Calculated properties

Al2TeSe (R3m) | r²SCAN+rVV10 | mh* (harmonic average over directions): 0.368 m_e
YSc2AlN4 (I4/mmm) | PET-MAD-S 1.6 (machine-learned potential) | ΔEf: -1.81 eV per atom
NbN (I41md) | DFT (PBEsol) | lowest zone-center optical phonon frequency (negative if imaginary): 222.8 cm-1
tantalum carbide (P-62m) | MACE-MPA-0 (machine-learned potential) | ΔEf: -0.14 eV per atom [experiment: TaC (rock-salt, Fm-3m): formation enthalpy -144.8 kJ/mol, or -0.7504 eV/atom (298 K)]
Cu3Au-type PtCu3 | DFT-LDA (remark: doubtful) | Fermi velocity averaged over the Fermi surface: 6.098 10⁵ m/s
NiCuIn3 (P3m1), uniaxial [1-100] strain of -1.5% | DFT-LDA | density of electronic states g(E) within roughly 0.2 eV on either side of the Fermi level: 0.238 states/eV per atom
Ti2Pt2SiGe (P-4m2), -0.8% biaxial strain in the (001) plane | DFT (PBE) | computed band-gap energy: 0.85 eV
CsCl-type potassium iodide | DFT (PBE) | ρ_calc: 3.362 g/cm3 | average distance from each atom to its closest neighbor: 3.762 Å | a: 4.345 Å | mean K-site bond distance (CN = 8): 3.762 Å [experiment: KI (Fm-3m): density 3.1257 g/cm³]